First-principles data

crystal & space group & expt. & theory & energy of formation [eV per atom] \\
\hline
N2SeS2Cl & Pbca & - & HSE06+D3 & 0.33 \\
Mg2(SO4)S & Imma & - & r²SCAN+rVV10 & -1.97 \\
Ca2VO4F & C2/c & - & r2SCAN & -3.33 \\
Mn2Fe3Al3 & Immm & - & r2SCAN & -0.19 \\
manganese arsenide & P63/mmc & MnAs (hexagonal, P63/mmc): formation enthalpy -57 kJ/mol (298 K) & r2SCAN & -0.42 \\
Au6AlP3 & P-1 & - & r²SCAN+rVV10 & -0.13 \\
Cu2Al2O5 & C2/m & - & r2SCAN & -2.09 \\
Sn3Sb2Te6 & R-3m & - & r²SCAN+rVV10 & -0.20 \\
Zn2InN & Pmc21 & - & r2SCAN & 0.00 \\
Pd8Si & Pbcm & - & r2SCAN & -0.26 \\
KLi4Ba3H11 & P212121 & - & r2SCAN & -0.54 \\
CuNiO3 & R3c & - & r2SCAN & -0.82 \\
Mo7B2 & Pmmn & - & r2SCAN & -0.23 \\
YTi4N5 & P-1 & - & r2SCAN & -1.84 \\
K2AgO(NO3) & Pca21 & - & r2SCAN & -0.93 \\
Mg2Pd3Ti2O12 & P2/m & - & r²SCAN+U & -1.86 \\